{"compound": "MAX-phase niobium gallium carbide", "method": "GGA-PBEsol", "density of states within about 0.2 eV of the Fermi level [states/eV per atom]": 0.428}
{"compound": "La5PtZn4", "space_group": "P4/mmm", "system": "(110) surface, 10.4 Å film", "method": "r2SCAN+SOC", "density of states within about 0.2 eV of the Fermi level [states/eV per atom]": 0.794}
{"compound": "MgYRh4Sb2", "space_group": "R-3m", "method": "DFT-LDA", "density of states within about 0.2 eV of the Fermi level [states/eV per atom]": 0.578}
{"compound": "ZrTiSi", "system": "film, in (001) orientation,, thickness: approx. 7 Å, indexing: ordered cell", "method": "WC", "density of states within about 0.2 eV of the Fermi level [states/eV per atom]": 1.164}
{"compound": "Ti4InGeC2", "space_group": "P-6m2", "method": "HSE", "density of states within about 0.2 eV of the Fermi level [states/eV per atom]": 0.320}
{"compound": "Y5Cu4Al(1 0 1) slab", "space_group": "P4/mmm", "system": "10.1 Å thick film", "method": "SG4", "remark": "doubtful", "density of states within about 0.2 eV of the Fermi level [states/eV per atom]": 0.935}
{"compound": "Nb2RhAl3(10-10) slab", "space_group": "P63/mmc", "system": "4.5 Å thick film", "method": "r2SCAN+SOC", "density of states within about 0.2 eV of the Fermi level [states/eV per atom]": 0.993}
{"compound": "Fe2Co3Ni2", "space_group": "C2/m", "method": "TM", "density of states within about 0.2 eV of the Fermi level [states/eV per atom]": 0.871, "spin polarisation near the Fermi level [%]": -65.04, "largest spin moment on one atom [μB]": 2.721}
{"compound": "BaSrF2(11-20) slab", "space_group": "R-3m", "system": "8.8 Å thick film", "method": "HISS+SOC", "density of states within about 0.2 eV of the Fermi level [states/eV per atom]": 0.260}
{"compound": "TaW2S6", "space_group": "Cm", "system": "two-dimensional crystal, 1 layer thick", "method": "HSE06+D3(BJ)", "density of states within about 0.2 eV of the Fermi level [states/eV per atom]": 0.217}
{"compound": "MoGe2O6(0 0 1) slab", "space_group": "C2/c", "system": "7.9 Å thick film", "method": "r²SCAN", "density of states within about 0.2 eV of the Fermi level [states/eV per atom]": 0.185, "spin polarisation near the Fermi level [%]": 100, "largest spin moment on one atom [μB]": 0.569}
{"compound": "MgScGa(10-10) slab", "space_group": "P63/mmc", "system": "16.4 Å thick film", "method": "SCAN+rVV10", "density of states within about 0.2 eV of the Fermi level [states/eV per atom]": 0.664}